Computed values

Compound; Space group; System; Theory; Remark; Result
TiGeN2O; Cc, No. 9; (010) face, 6.0 Å film; HSE06 hybrid DFT; -; surface energy σ 1.47 J/m^2
Al3Au2Y3; P-62m, No. 189; platinum replacing gold, 25% Pt; MN12-SX; -; electronic density of states near the Fermi level (within about 0.4 eV) 0.574 states/eV per atom
W6Ta6S12SbTe11; P31m, No. 157; -; r2SCAN+rVV10+SOC; -; electronic density of states near the Fermi level (within about 0.4 eV) 0.454 states/eV per atom
NbZrHf2N4; I-4m2, No. 119; (100) face, 6.7 Å film; r2SCAN meta-GGA; -; work function 2.18 eV
InAg8; I4/mmm, No. 139; -; SevenNet-0 (machine-learned potential); -; bulk modulus 87 GPa
Al8As5Sb3; P1, No. 1; germanium replacing antimony (site 3 of 3), 1 in 6; DFT (PBEsol); doubtful; substitutional energy 0.69 eV
Zr3O; R-3c, No. 167; hydrogen replacing oxygen, 1 in 8; DFT (PBEsol); -; substitutional energy 5.28 eV
V4Se3S; Pm, No. 6; -; r2SCAN meta-GGA; doubtful: two programs disagree under PBEsol; Im(ñ) at 589 nm 2.589